{"compound": "Hf2 Rh1 V3", "space_group": "R-3m", "system": "-1% biaxial strain in the (0001) plane", "method": "r2SCAN", "cell volume per atom [Å3/atom]": 15.9}
{"compound": "Ni1 Pt1 Ru4", "space_group": "Pm", "method": "r2SCAN", "calculated band gap [eV]": 0.00}
{"compound": "Co2 Fe1 Ga1", "space_group": "Fm-3m", "method": "SevenNet-0 (machine-learned potential)", "longitudinal acoustic velocity (polycrystalline average) [km s⁻¹]": 5.346, "vt (polycrystal) [km s⁻¹]": 2.542, "Debye temperature from elastic wave velocities [K]": 374.9}
{"compound": "C4H8N10O8", "space_group": "P-1", "system": "-0.8% biaxial strain in the (010) plane", "method": "r2SCAN+D3(BJ)", "longest center-to-vertex distance in the C coordination polyhedron [angstrom]": 1.444, "ε⊥ (normal to the (010) plane) [%]": 0.742}